DFT results

When rhombohedral Sr4TiO6 (01-12) (R-3c) is calculated with r2SCAN (remark: on (01−12), C next to Sr, H to O and Sr), the barrier to splitting gaseous CH4 in r2SCAN is 0.18 eV, the barrier to splitting adsorbed CH4 in r2SCAN is 0.41 eV and the transition-state energy for splitting CH4 in r2SCAN is 0.18 eV. When rhombohedral TmLuCl6 (R-3) is calculated with r2SCAN, the energy of formation is -2.58 eV/atom. When interstitial Ag in HgIn2SnSe2S4 (I41/amd) is calculated with r2SCAN+rVV10, the volume that one added Ag atom takes up is 4.0 Å³ and the change of the cell's net moment with one Ag atom added is 0.00 μB. We ran r2SCAN on rhombohedral Mn2Co8Ir10B (R3m) and found that its density is 15.59 g/cm³, its energy above competing phases is 101 meV/atom, its cohesive energy is 5.83 eV/atom and its states at Fermi level is 0.59 per eV per atom. We ran r2SCAN on the (010) surface of ZrW2O6 (P21/c) and found that its work function is 4.36 eV. When monoclinic BiMg2ScMo6O24 (Pc) is calculated with r2SCAN, the density is 3.60 g/cm³, the energy above competing phases is 42 meV/atom and the cohesive energy is 5.51 eV/atom. When orthorhombic Pt3CuAl (001) (Cmcm) is calculated with r2SCAN, the surface energy is 2.03 J/m2. We ran r2SCAN+rVV10 on LiZnSnSbO6 (R3) and found that its volume is 10.7 Å³/atom. We ran r2SCAN+rVV10 on rhombohedral KBa4Sr3Bi3Te3 (01-12) (R3) (remark: perhaps lowered by a distortion) and found that its surface energy is 0.57 J/m2. When orthorhombic Mg12O11(O2) (Cmme) is calculated with r2SCAN, the energy of formation is -2.78 eV/atom. We ran r2SCAN on RbScZr2O6 (P-31m) and found that its energy of formation is -3.39 eV/atom. When tetragonal Ra3SiO5 (I4/mcm) is calculated with r2SCAN, the density is 8.01 g/cm³, the energy above competing phases is -3 meV/atom and the cohesive energy is 5.61 eV/atom. We ran r2SCAN+rVV10 on monoclinic TiTeO5 (P21/c) and found that its volume is 11.0 Å³/atom. When monoclinic Bi2CoIrSe2 (001) (P21) is calculated with r2SCAN, the adsorption energy of whole H2 in r2SCAN is -0.46 eV. When Ni26Pt5AuGe31B (Pm) is calculated with r2SCAN, the volume is 13.8 Å³/atom. We ran the study of doping limits (r2SCAN, against HSE06's band edges) on monoclinic La4Ga3IrO12 (P21/c) and found that its p-type doping limit above the valence-band top is -0.28 eV and its n-type doping limit below the conduction-band bottom is 2.78 eV. When YCoAl (Pnma) is calculated with PBEsol, the net moment is 0.00 μB/atom. We ran r2SCAN+rVV10 on the (0001) surface of AsS3 (P321) and found that its surface energy is 0.09 J/m2. When B13C2 (R-3m) is calculated with r2SCAN, the energy of formation is -0.09 eV/atom. We ran r2SCAN on tetragonal BaNd2Sc2O7 (P42/mnm) and found that its energy of formation is -3.66 eV/atom. When monoclinic In3Al3SiS8 (C2) is calculated with HSE06, the calculated band gap is 1.04 eV. We ran r2SCAN+rVV10 on monoclinic Hg3Se2S (Cc) and found that its net moment is 0.00 μB/atom. We ran r2SCAN on the (001) surface of CdGe3O7 (C2) and found that its surface energy is 0.62 J/m2. We ran r2SCAN on tetragonal Mg2RhAuSb2 (112) (I-42d) (remark: on the Mg side of (112), next to Mg and Rh) and found that its energy of H2's fragments side by side in r2SCAN is -1.06 eV.